According to r2SCAN + SOC, β-WP2 (r2SCAN-optimized geometry with lattice parameters a < c < b) has a ballistic conductance per area (across the (001) plane) of 0.211 ×10¹⁵ S/m², a ballistic conductance per area (across the (100) plane) of 0.192 ×10¹⁵ S/m², a ballistic conductance per area (across the (010) plane) of 0.111 ×10¹⁵ S/m², a ballistic conductance per area (across the (110) plane) of 0.188 ×10¹⁵ S/m², a ballistic conductance per area (across the (101) plane) of 0.191 ×10¹⁵ S/m² and a ballistic conductance per area (across the (011) plane) of 0.205 ×10¹⁵ S/m².

According to HSE06-D3(BJ)//r2SCAN+rVV10 with a ωB97M-V cluster correction, the etch step (*O)3Si(OH) + HF(g) + HF(g) → (*O)2SiF(OH) + *OH + HF(g) (HF breaking the Si-O back bond, with a second HF as the proton's relay) on amorphous SiO2 with a surface concentration of 1.4 free –OH sites/nm² (four-coordinate Si site, Si-O = 1.62/1.63/1.65/1.66 Å in the initial state, 1.66 Å bond dissociates, 1.45 nm² periodic cell) (remark: not checked against measurements; a lower adsorbed state, with the proton already passed, may exist; one patch of a glass that a learned potential made; one site of one small amorphous model; the surface is metastable, as it has a lower form) has a co-adsorption energy of both molecules before reaction (negative if bound) of -1.20 eV.

At the r2SCAN+rVV10 level, the reaction Si-C + H2O → Si-OH + H-C of one molecule with one Si-C bond in a-SiCN:H with 39 at.% H (modeled as Si36N22C28H54) (at one 1.85 Å bond picked as typical, with the attacked Si bonded to 1 H, 1 N and 2 C, and the leaving C to 1 H and 3 Si at angles of 106°, 110° and 116° to the bond, at the transition state) (remark: the glass is a bond-switching model) shows an imaginary wavenumber with the rest of the glass held still of 677 cm-1, a distance from the attacked Si to the leaving C of 2.06 Å, a distance from the attacked Si to the molecule's O of 1.86 Å, a distance from the molecule's O to the transferred H of 1.45 Å and a distance from the leaving C to the transferred H of 1.28 Å.

At the HSE06 level, a zinc interstitial (Zn_{i}) in bixbyite Sc2O3 (using elemental reference phases for the atomic chemical potentials) (remark: a lower state may be missing; not checked against measurements) shows a formation energy with Fermi level in mid gap of 2.32 eV, a most stable charge with Fermi level in mid gap of 2 e, a formation energy with Fermi level at valence band top (charge +2) of -3.40 eV, a formation energy with Fermi level at valence band top (charge 0) of 5.74 eV and a formation energy with Fermi level at valence band top (charge -2) of 16.43 eV.

At the PBE0-D3(BJ) level, gaseous TaF4(OSiMe3) shows a shortest Ta-F distance (centre to ligand) of 1.863 Å, a longest Ta-F distance (centre to ligand) of 1.881 Å, a Ta-O distance (centre to ligand) of 1.824 Å, an intrinsic atomic orbital charge on the central Ta of 2.17 e and a Bader charge on the central Ta of 3.20 e.

According to r2SCAN ΔSCF on r2SCAN+rVV10 geometries, an I atom (in ISi; bonded to Si) of reacted SiI4 (split into ISi (on O and Ru) and 3 × I (on Ru)) on Ru(0001) with one hcp-bound O atom per four top-layer Ru atoms (2×2 periodicity) (surface coverage 0.99 nm⁻²) (remark: not checked against measurements; other products may be lower) has a core-level I 3d5/2 binding-energy shift (relative to I bonded to Si in gaseous SiI4, after adding the adsorbate-free surface's work function) of -1.85 eV, an initial-state part of the I 3d5/2 shift (relative to I bonded to Si in gaseous SiI4, after adding the adsorbate-free surface's work function) of 0.12 eV and a final-state (screening) part of the I 3d5/2 shift (relative to I bonded to Si in gaseous SiI4, after adding the adsorbate-free surface's work function) of -1.97 eV.

According to PBEsol on r2SCAN geometries, an extra K atom in amorphous sp²-bonded BN (Fermi level at mid-gap) (remark: not checked against measurements; the glass is a bond-switching model; the guest binds to a flaw of the glass in some cells; this method may prefer other sites) has a most stable charge state of 1 e.

At the HSE06 on r2SCAN geometries level, an O atom (bonded to 1 In and 2 Ga; 1.86 Å from the defect) at interstitial H (charge +1; as a hydroxyl; nearest metals Ga at 2.6 Å, In at 2.6 Å, Ga at 2.7 Å, In at 2.8 Å and In at 3.0 Å) in amorphous multicomponent oxide with In, Ga and Zn cations in a mole ratio of 2:3:1 (remark: such values missed their lab check; a learned potential made the glass; the sign means little, as η is near 1) shows a quadrupole coupling C_Q of ¹⁷O of 4.29 MHz.

At the HSE06 ΔSCF on r2SCAN geometries level, a Zn atom (with a share of the trapped electrons; neighbours O at 1.91, 2.01 and 2.04 Å; nearest metal Ga at 2.50 Å; 3.28 Å from the defect) at interstitial H (charge -1; as a hydroxyl; nearest metals Zn at 2.5 Å, Zn at 2.5 Å, Zn at 2.5 Å, Zn at 2.6 Å and Zn at 3.1 Å) in amorphous multicomponent oxide with In, Ga and Zn cations in a mole ratio of 1:1:4 (remark: not checked against measurements; a learned potential made the glass; metals trap two of the electrons, and in HSE06 such forms are almost never as stable as charge +1; without the cell's charged background, about 0.2 eV higher per unit of positive charge) shows a core-level Zn 2p binding-energy shift (relative to its element's mean in the defect-free film) of -0.13 eV.

According to harmonic transition-state theory on RPBE//rev-vdW-DF2, BI3* → BI2* + I* on Mo(110) precovered with 23.2 B/nm² (slab cell with a surface area of 1.12 nm²) has a log10 of the backward rate constant in s⁻¹ (300 °C, per site at unit coverages) of 4.8 and a log10 of the reaction probability per collision from the gas (300 °C) of -4.0.

According to HSE06 on r2SCAN geometries, a Zn atom (bonded to 3 O; to 4 O without the defect; 1.73 Å from the defect) at an O vacancy (charge 0; the missing O was bonded to 1 In, 1 Ga and 2 Zn; nearest metals Ga at 1.5 Å, Zn at 1.7 Å, In at 2.3 Å, Zn at 2.6 Å and Zn at 3.3 Å) in non-crystalline InGaZnO4 (remark: such values missed their lab check; a learned potential made the glass) has a quadrupole coupling C_Q of ⁶⁷Zn of 11.8 MHz.

At the B3LYP-D4/C-PCM with 12 explicit outer waters level, aqueous C2H5O7P2³⁻ (singlet, closed by a hydrogen bond from an acidic OH to another of its oxygens, protonated at alcohol O and phosphoryl O; ligand, in any protonation state: 1-hydroxyethane-1,1-diphosphonate) shows a mean number of hydrogen bonds donated to the outer waters of 0.0 and a mean number of hydrogen bonds accepted from the outer waters of 12.7.

At the r2SCAN on HSE06 geometries level, interstitial Ti in 4H-SiC in P63mc (4H polytype, charge +3, spin 1/2, about Cs symmetry, nucleus: C with 4 Si at 1.84 to 1.89 Å, 3.92 Å from the atom with the most spin) (remark: a mean over unlike nuclei or directions) shows a net spin on the atom (in its Voronoi cell) of 0.011 electrons.

At the r²SCAN level, substitutional Al on Si sites at the (113) twin boundary in C54 TiSi2 (2.79 solutes/nm², a < b < c setting) shows a shortest Al-Si distance of 2.64 Å, a shortest Al-Ti distance of 2.78 Å, a Bader charge of the Al solute of 0.88 e and an expansion normal to the boundary, relative to the clean one of 0.01 Å.

At the rev-vdW-DF2 level, SiHOC(CH3)(CHC(CH3)(O)) adsorbed on Si-terminated MnP-type RhSi(011) (axes b < a < c) shows a Si-H bond length within the adsorbate of 1.50 Å.

At the ωB97M-V//ωB97X-D3(BJ) level, the gas-phase dissociation ReO2F⁻ → ReO2⁻ + F (remark: not checked against measurements) shows a dissociation energy at 0 K of 5.70 eV.